First-principles data

formula	space group	theory	remark	formation enthalpy [eV/atom]
Y8TeSeS8	P-1	BEEF-vdW	doubtful: it includes the strain energy of another functional's geometry	-2.0
Nb2CrFe3	R-3m	r2SCAN meta-GGA	doubtful: it includes the strain energy of another functional's geometry	0.2
Ti8CoRhAl6	P1	r2SCAN meta-GGA	doubtful: it includes the strain energy of another functional's geometry	-0.3
CaPbMo2O8	I-4	HSE06 hybrid DFT	-	-2.2
HfNbZr2Ti4As4	Amm2	OFR2	-	-0.9
Fe4Co3Pd	I41/amd	TM	doubtful: it includes the strain energy of another functional's geometry	0.0
Y2PdAuAl4	Amm2	r2SCAN+rVV10	-	-0.8
Y4Co4InGa	C2	DFT-LDA	doubtful: it includes the strain energy of another functional's geometry	-0.3
CaMgLa2	P4mm	r2SCAN+SOC	doubtful: it includes the strain energy of another functional's geometry	0.0
PtAuGa2	Pmc21	HSE06 hybrid DFT	doubtful: it includes the strain energy of another functional's geometry	-0.5
TiMn2Pt3	Cmmm	SevenNet-0 (machine-learned potential)	not the ground state; doubtful: it relaxed to a cell whose proportions differ from the given one's by over 8%	-0.6
MgAl2SnO6	R3	HSE06 hybrid DFT	-	-2.6